{"formula": "a free-standing (100) film of 2 cation layers cut from polar orthorhombic (Pca21) ZrO2", "case": "polar axis c, bare", "xc": "HSE06 on r²SCAN+rVV10 geometries", "remark": "not checked against measurements; the film left that phase as it relaxed, and what it became depends on the search", "surface excess energy per unit area relative to the parent crystal, averaged over both sides [J m⁻²]": 1.203, "E − E(bulk monoclinic P21/c) [meV per cation]": 1029.2, "abs(E_vac(top face) − E_vac(bottom face)) [eV]": 0.00}
{"formula": "polar o-phase (Pca21) HfO2 (101) film with 8 layers of metal ions and vacuum on both sides", "case": "polar axis along c, 3 HF adsorbed on each surface per 36 Å² cell", "xc": "one-shot HSE06 on r²SCAN+rVV10 orbitals and geometries", "remark": "not checked against measurements; includes the effect of the field from its faces' net charge; it may have no barrier to the lower form; only metastable", "surface excess energy per unit area relative to the parent crystal and gaseous HF at 0 K, averaged over both sides [J m⁻²]": -0.471, "energy measured from the monoclinic (P21/c) bulk and a reservoir of free HF at 0 K [meV per cation]": -61.8, "[E(slab + n HF) − E(bare slab) − n E(HF)]/n [eV]": -1.819}
{"formula": "polar o-phase (Pca21) Hf0.5Zr0.5O2 (011) film with 4 layers of metal ions and vacuum on both sides", "case": "polar axis c, Hf and Zr in alternate planes, 1×2 cell, with 1 × (O²⁻ added on the positive face and O²⁻ taken off on the negative face) per 75 Å² cell, faces named by its polarization as cut", "xc": "PBEsol on r²SCAN+rVV10 geometries", "remark": "not checked against measurements; the film left that phase as it relaxed, and what it became depends on the search", "surface excess energy per unit area relative to the parent crystal, averaged over both sides [J m⁻²]": 1.370, "E − E(bulk monoclinic P21/c) [meV per cation]": 856.3, "per-pair energy of adding charges to the surfaces of the bare film (negative means energetically favourable) [eV]": -2.807, "vacuum-level shift on going from the negatively to the positively polarised face [eV]": 0.68}
{"formula": "free-standing wurtzite (P6_3mc) AlN(0001) slab with 3 cation layers", "case": "bare, faces named by its polarization as cut", "xc": "one-shot HSE06 on r²SCAN+rVV10 orbitals and geometries", "remark": "not checked against measurements; the film left that phase as it relaxed, and what it became depends on the search", "surface excess energy per unit area relative to the parent crystal, averaged over both sides [J m⁻²]": 1.777, "total energy with respect to the bulk wurtzite structure (space group P63mc) [meV per cation]": 616.0}